Formula  Space group  Theory  net magnetic moment μ [μ_B/atom]
Gd2Ir3Ge5  Ibam  r2SCAN  0.00
Mn6Co5Ir  Immm  r2SCAN  2.02
NaCr$_{2}$Se$_{4}$  P2/m, monoclinic  r2SCAN  0.76
NbVS$_{2}$  Pnma, orthorhombic  r2SCAN  0.00
ZrV6Ga6  Immm  r2SCAN  0.06
RhPd$_{3}$In$_{4}$  P4/mmm, tetragonal  r2SCAN  0.00
Ca$_{2}$AgF$_{6}$  P4$_{2}$/mnm, tetragonal  r2SCAN  0.00
V$_{3}$Mo$_{2}$Al  P4/mmm, tetragonal  r2SCAN  0.00